Calculations on [Fe(CN)4(H2O)2]²⁻ in aqueous solution (octahedral, singlet, ligand bound by 4 C; ligand, in any protonation state: cyanide) with ωB97M-V/SMD//B3LYP-D4 with no outer waters (remark: a species may have a lower form) yield a lowest Wiberg bond order from Fe to the ligand's C of 0.49, a highest Wiberg bond order from Fe to the ligand's C of 0.63, a lowest Fe–O(H2O) WBI of 0.16 and a maximum Fe–OH₂ Wiberg bond index of 0.17.